Calculations on ordered Ba₀.₅Ca₀.₅AgP (P3̄m1) with r²SCAN with spin–orbit coupling (remark: The undoped crystal's own electrons and holes change the coefficient by 10 μV/K or more up to 10¹⁹ per cm³ at 600 K and up to 10¹⁹ at 900 K, and the second set's often at heavier doping and lower temperature too. Those values hang on the gap, and on giving electrons and holes the same relaxation time. r2SCAN usually makes a gap too narrow. HSE06 gives these bands a gap of 0.56 eV) yield an intrinsic Seebeck coefficient at 300 K with DOS scattering of 421 μV/K, an intrinsic Seebeck coefficient at 600 K with DOS scattering of 247 μV/K and an intrinsic Seebeck coefficient at 900 K with DOS scattering of 185 μV/K.

With r2SCAN, we obtain for tolovkite (IrSbS) (P213) (remark: signs depend on the cell's orientation) an electronic EO coefficient r41^el of 0.30 pm/V.

With r2SCAN, we obtain for BaGaSnH (P3m1) (at a temperature of 600 K) a frequency below which phonons contribute 50% of κL of 60 cm^-1 and a frequency below which phonons contribute 90% of κL of 94 cm^-1.

With r²SCAN with spin–orbit coupling, we obtain for holes in SrCaMgAsP (Cmc21) a (PF/τ)_max (300 K, abs(S) ≥ 100 μV/K) of 4.8 ×10¹⁰ W/(m K² s).

With r²SCAN with spin–orbit coupling, we obtain for holes in HfTi₂Ni₄As₄ (Pm) (remark: The undoped crystal's own electrons and holes change the coefficient by 10 μV/K or more up to 10²⁰ per cm³ at 300 K, up to 10²¹ at 600 K and up to 10²¹ at 900 K, and the second set's often at heavier doping and lower temperature too. Those values, of which some even have their sign reversed, hang on the overlap, and on giving electrons and holes the same relaxation time. r2SCAN can close a real gap. HSE06 gives these bands no gap) a thermoelectric power at 600 K and a carrier density of 1e+18 cm⁻³ of -2 μV/K, a thermoelectric power at 600 K and a carrier density of 1e+19 cm⁻³ of -2 μV/K, a thermoelectric power at 600 K and a carrier density of 1e+20 cm⁻³ of 2 μV/K and a thermoelectric power at 600 K and a carrier density of 1e+21 cm⁻³ of 26 μV/K.

With r²SCAN+rVV10, we obtain for lanthanum fluoride selenide (Pnma) a mean phonon frequency ⟨ω⟩ for La atoms of 120 cm^-1, a mean phonon frequency ⟨ω⟩ for Se atoms of 125 cm^-1 and a mean phonon frequency ⟨ω⟩ for F atoms of 244 cm^-1.

Calculations on InGeSe (R3̄m) (at a temperature of 300 K) with r²SCAN+rVV10 yield a lattice heat conductivity of 11 W m-1 K-1, a kL (no isotope scattering) of 12 W m-1 K-1, a κ_lat (grain size 100 nm) of 5.8 W m-1 K-1, a thermal diffusivity α (lattice only) of 8.0 mm²/s, a constant-volume heat capacity of 1.44 MJ/(m³ K) and a heat-capacity-weighted anharmonic linewidth (% of frequency) of 0.59.

Calculations on ilmenite-type silver antimonate with r²SCAN with spin–orbit coupling (remark: The undoped crystal's own electrons and holes change the coefficient by 10 μV/K or more up to 10¹⁹ per cm³ at 600 K and up to 10²⁰ at 900 K, and the second set's often at heavier doping and lower temperature too. Those values, of which some even have their sign reversed, hang on the gap, and on giving electrons and holes the same relaxation time. r2SCAN usually makes a gap too narrow. HSE06 gives these bands a gap of 1.79 eV) yield an intrinsic thermopower at 600 K of -400 μV/K and an intrinsic thermopower at 900 K of -275 μV/K.